First-principles data

r2SCAN gives the (001) surface of RhIr3Si2 in P-4m2 a surface energy per unit area of 2.24 J m⁻².